Calculated properties

- hexagonal osmium (space group P6<sub>3</sub>/mmc), In solute: optB86b-vdW on r2SCAN geometries (remark: the same calculation in r2SCAN missed its lab check on differences between solutes) equilibrium activation energy of diffusion by vacancies, from its most stable site 5.76 eV
- hexagonal zirconium (space group P6<sub>3</sub>/mmc), Sn solute: RPBE on r2SCAN geometries (remark: the same calculation in r2SCAN missed its lab check on differences between solutes) equilibrium activation energy of diffusion by vacancies, from its most stable site 2.79 eV
- Ag (space group Fm-3m), dissolved Os: PBEsol on r2SCAN geometries (remark: the same calculation in r2SCAN missed its lab check on differences between solutes) equilibrium activation energy of diffusion by vacancies, from its most stable site 2.65 eV
- cubic tantalum metal (space group Im-3m), Fe solute: RPBE on r2SCAN geometries (remark: the same calculation in r2SCAN missed its lab check on differences between solutes) equilibrium activation energy of diffusion by vacancies, from its most stable site 3.97 eV
- cubic aluminum (space group Fm-3m), Li solute: optB86b-vdW on r2SCAN geometries (remark: the same calculation in r2SCAN missed its lab check on differences between solutes) equilibrium activation energy of diffusion by vacancies, from its most stable site 1.18 eV
- cubic rhodium metal (space group Fm-3m), Y solute: RPBE on r2SCAN geometries (remark: the same calculation in r2SCAN missed its lab check on differences between solutes) equilibrium activation energy of diffusion by vacancies, from its most stable site 2.91 eV
- cubic copper (space group Fm-3m), Bi solute: PBEsol on r2SCAN geometries (remark: the same calculation in r2SCAN missed its lab check on differences between solutes) equilibrium activation energy of diffusion by vacancies, from its most stable site 1.53 eV
- cubic iridium (space group Fm-3m), Os solute: r²SCAN (remark: this method missed its lab check on differences between solutes) equilibrium activation energy of diffusion by vacancies, from its most stable site 4.85 eV
- cubic gold (space group Fm-3m), Sc solute: r²SCAN (remark: this method missed its lab check on differences between solutes) equilibrium activation energy of diffusion by vacancies, from its most stable site 1.31 eV